Simulation summary

compound  symmetry  case  functional  remark  result
B11 AuTi  P4/nmm  (001) plane strained biaxially by -2%  DFT-r2SCAN  doubtful  strain energy 6.676 meV per atom
InSn2AgTe4  P2/m  -  PET-OMAD-S (machine-learned potential)  -  formation enthalpy -0.2 eV atom⁻¹
C5H4N2Se2  P21/m  (010) plane strained biaxially by +1%  vdW-DF3-opt2  -  V/N 12 A^3/atom
CuIr6Ti5  Immm  -  MACE-MPA-0 (machine-learned potential)  without LO-TO splitting  highest Γ-point phonon frequency 282 cm^-1